Crystal	Space group	Case	Functional	Remark	Electron effective mass [m_e]
Be2C	Fm-3m	-2.25% uniaxial strain along [111]	r2SCAN meta-GGA	-	0.29
Tl3GeF7	No. 127	(001) plane strained biaxially by +0.8%	r2SCAN meta-GGA	-	0.50
TiSiC2	No. 115	-	r2SCAN meta-GGA	-	0.52
GaB2N3	Cmcm	-	TPSS	-	0.52
Pb3ZrTi2O9	Pm	-	r2SCAN meta-GGA	doubtful	1.27
ScCu2GaO4	No. 12	-	DFT (PBEsol)	-	0.48
HfZr3O8	No. 38	(001) plane strained biaxially by -1%	DFT (PBEsol)	-	0.81
CuAu-ordered AlGaN2	-	-	r2SCAN meta-GGA	-	0.25